Simulation summary

formula  symmetry  case  method  remark  result
Sr4FeSbO8  #65  neutral missing oxygen atom (v_O) (next to 1 Fe), 28 atoms/cell  r2SCAN+rVV10  not the ground state; doubtful  calculated largest Eg near the Fermi energy 0.372 eV
SrYAgSe3  #63  -  HSE06  -  calculated largest Eg near the Fermi energy 2.214 eV; calculated HOMO-LUMO gap 2.214 eV
TiPt3S3Se5  #8  -  B1WC  -  calculated largest Eg near the Fermi energy 0.724 eV; calculated HOMO-LUMO gap 0.724 eV
RbKAgP  #38  -  HSE06  -  calculated largest Eg near the Fermi energy 1.773 eV; calculated HOMO-LUMO gap 1.773 eV
AgHg2AlTe4  I-42m  -  HSE06  -  calculated largest Eg near the Fermi energy 0.931 eV; calculated HOMO-LUMO gap 0.931 eV
InGa3P3As  #160  substitutional antimony on the arsenic site (Sb_As), substituted fraction x = 1/4  MN15  -  calculated largest Eg near the Fermi energy 2.098 eV; calculated HOMO-LUMO gap 2.098 eV
In3Ga2Al3As8  Cm  neutral As-on-Al antisite (site 2 of 3), 48-atom cell  PBEsol  -  calculated largest Eg near the Fermi energy 0.376 eV; calculated HOMO-LUMO gap 0.376 eV
BaCaZnTe3  #63  -  HSEsol  -  calculated largest Eg near the Fermi energy 2.043 eV; calculated HOMO-LUMO gap 2.043 eV